Simulation summary

Crystal & Case & Functional & Remark & Nearest-neighbor O-Mo distance (shortest) [angstrom] & avg. Bader charge (O solutes) [e] & Average volume of the Voronoi polyhedra around the O solute atoms [Å^3] \\
\hline
O at the asymmetric 35.4° grain boundary (1 -4 1)/(-11 -4 5) (Σ27) in bcc Mo & lowest arrangement found, 3.17 solute atoms per nm² & DFT-r2SCAN & the solute changed the boundary's structure & 2.03 & -1.20 & 12.2 \\